First-principles data

Within GFN1-xTB (tight binding), Al4P3As in R3m is found to have a lowest zone-centre optic mode frequency (negative when imaginary) of 55.46 1/cm.

Within r2SCAN meta-GGA, beta-AgI in #186 is found to have a lowest zone-centre optic mode frequency (negative when imaginary) of 17.99 1/cm.